| crystal | case | functional | remark | adsorption energy ΔE_ads (exothermic negative) [eV] |
|---|---|---|---|---|
| IrCp(CO)2 adsorbed on Ir(211) precovered with 7.7 O per nm² | 1.82 nm² cell | optB88-vdW//rev-vdW-DF2 | the same calculation in rev-vdW-DF2 missed its lab check on clean surfaces; an adsorbed state may be short-lived | -2.05 |